DFT results

Formula  Symmetry  Theory  Result  experimental value
ordered InGa0.5Al0.5O3  P-6m2  GGA-PBEsol  shear modulus (Hill average) 82.79 GPa; Young's modulus (Hill average) 217.1 GPa; elastic constant C11 287.7 GPa; elastic constant C12 152.8 GPa; elastic constant C13 136.0 GPa  -
Ru2CoSn  Fm-3m  MACE-MPA-0 (machine-learned potential)  shear modulus (Hill average) 74.39 GPa; Young's modulus (Hill average) 198.5 GPa; elastic constant C11 251.9 GPa; elastic constant C12 172.9 GPa; elastic constant C44 113.5 GPa; Poisson's ratio (Hill average) 0.334  -
Ba3Hf2SnO9  P4/mmm  MACE-MPA-0 (machine-learned potential)  shear modulus (Hill average) 91.59 GPa; Young's modulus (Hill average) 228.2 GPa; Poisson's ratio (Hill average) 0.245; longitudinal speed of sound in a polycrystal 5.931 km/s; transverse speed of sound in a polycrystal 3.445 km/s; elastic Debye temperature 463.5 K  -
r-BN  -  rev-vdW-DF2  shear modulus (Hill average) 96.54 GPa; Young's modulus (Hill average) 235.5 GPa; elastic constant C11 891.7 GPa; elastic constant C12 198.7 GPa; elastic constant C13 -0.38 GPa  BN (cubic, F-43m): shear modulus = 405 GPa (polycrystal, 298 K); BN (phase not stated): Young's modulus = 33.9 GPa (ceramic, 296 K, hot-pressed, perpendicular orientation)